bixbyite indium oxide, C$_{\mathrm{O}}$-Mo$_{\mathrm{In}}$ complex; PBE0 (remark: the host may rearrange around C_O–Mo_In(+8); C_O–Mo_In(+8) may not be converged; C_O–Mo_In(+6) has rearranged away from the named sites; C_O–Mo_In(+6) may not be converged; the host may rearrange around C_O–Mo_In(+6); a level of C_O–Mo_In may be missing); (8+/6+) CTL above the VBM: 0.87 eV
GeLaSe$_4$Tl (Pbca), point defect F$_{\mathrm{Se}}$, on the 8c site with fractional coordinates (0.03, 0.69, 0.0); HSE; (+/-) CTL above the VBM: 1.02 eV; (+/-) CTL below the CBM: 0.97 eV
Ba2Ge2Te5 (Pna21), Te vacancy, site 4a at 0.08 0.7 0.55; r²SCAN+rVV10 with HSE06 band edges (remark: further charges may be stable; From another starting structure this defect rearranged the whole cell, so a lower form exists, its energies are upper limits, and its levels may be wrong); (2+/0) CTL above the VBM: 0.42 eV; (2+/0) CTL below the CBM: 0.93 eV
B3 aluminum arsenide, point defect Si$_{\mathrm{Al}}$; HSE (remark: further charges may be stable); (+/0) CTL above the VBM: 2.05 eV; donor ionization energy (+/0): 0.04 eV; vs measured: AlAs (F-43m): defect level below the conduction band 0.07 eV (for Si, donor), defect level below the conduction band 0.07 eV (for Si, donor, approximate)
ordered SnTe$_{0.5}$S$_{1.5}$ (C2/m), point defect Sb$_{\mathrm{Sn}}$, 4g (0, 0.25, 0); HSE; (+/0) CTL above the VBM: 0.51 eV; donor ionization energy (+/0): 0.55 eV; acceptor ionization energy (0/-): 0.68 eV; (0/-) CTL below the CBM: 0.38 eV
copper indium hafnium sulfide (CuInHfS$_4$) (Imma), point defect Sn$_{\mathrm{In}}$; r²SCAN with HSE06 band edges; (+/0) CTL above the VBM: 1.28 eV; donor ionization energy (+/0): 0.02 eV; acceptor ionization energy (0/-): 1.28 eV; (0/-) CTL below the CBM: 0.02 eV
ordered Hf$_{0.5}$Zr$_{0.5}$O$_2$ (Pc), La$_{\mathrm{Zr}}$-Ta$_{\mathrm{Hf}}$ complex, ordered arrangement of the alloy atoms; HSE (remark: some electrons of La_Zr–Ta_Hf(-4) may be the host's own); (-/4-) CTL above the VBM: 5.15 eV; (-/4-) CTL below the CBM: 0.44 eV
barium gold oxide (BaAu$_2$O$_4$) (I4$_1$/a), point defect H$_{\mathrm{i}}$; HSE; (+/-) CTL above the VBM: 2.10 eV; (+/-) CTL below the CBM: 1.00 eV
lanthanum zinc gallium selenide (La$_3$ZnGaSe$_7$) (P6$_3$), point defect Li$_{\mathrm{Zn}}$; HSE; acceptor ionization energy (0/-): 0.03 eV; (0/-) CTL below the CBM: 2.42 eV
zinc beryllium selenide (Zn$_3$BeSe$_4$) (I-42m), point defect Se$_{\mathrm{i}}$; HSE; (2+/+) CTL above the VBM: 0.14 eV; (2+/+) CTL below the CBM: 2.84 eV; (+/0) CTL above the VBM: 0.42 eV; donor ionization energy (+/0): 2.56 eV
m-zirconia, point defect H$_{\mathrm{O}}$, 4e Wyckoff site, (x, y, z) = (0.43, 0.17, 0.66); r²SCAN with HSE06 band edges; (+/0) CTL above the VBM: 4.61 eV; donor ionization energy (+/0): 0.59 eV
As$_4$Ga$_2$SiZn (I-42m), point defect Va$_{\mathrm{Zn}}$; DD-RSH-CAM (remark: further charges may be stable); (2+/2-) CTL above the VBM: 0.18 eV; (2+/2-) CTL below the CBM: 1.61 eV
SSe$_2$Zn$_3$ (Cc), point defect Va$_{\mathrm{Se}}$, Wyckoff position 4a (0.38, 0.25, 0.63); HSE (remark: further charges may be stable); (2+/0) CTL above the VBM: 1.49 eV; (2+/0) CTL below the CBM: 1.19 eV
wolframite InTaO4 (P2/c), Ta vacancy; HSE; (3+/2+) CTL above the VBM: 0.71 eV; (3+/2+) CTL below the CBM: 4.59 eV; acceptor ionization energy (0/-): 2.22 eV; (0/-) CTL below the CBM: 3.08 eV; (-/2-) CTL above the VBM: 2.73 eV; (-/2-) CTL below the CBM: 2.57 eV
calcium copper antimonide (CaCuSb) (P6$_3$/mmc), point defect Va$_{\mathrm{Ca}}$; r²SCAN with HSE06 band edges; acceptor ionization energy (0/-): 0.01 eV; (0/-) CTL below the CBM: 0.29 eV; (-/2-) CTL above the VBM: 0.02 eV; (-/2-) CTL below the CBM: 0.27 eV
lithium hafnate (C2/c), point defect Al$_{\mathrm{Hf}}$; HSE; acceptor ionization energy (0/-): 0.98 eV; (0/-) CTL below the CBM: 5.03 eV